Simulation summary

compound & symmetry & system & functional & result \\
\hline
CoNiSi & Pnma & Mg substituting for Si, 1 in 8 & r2SCAN & near-EF spin polarization -23.26 % \\
Pt2Ni3 & I4/mmm & (101) surface, 5.3 Å film & PBEsol & near-EF spin polarization -55.99 %; maximum local spin moment 0.806 Bohr magnetons \\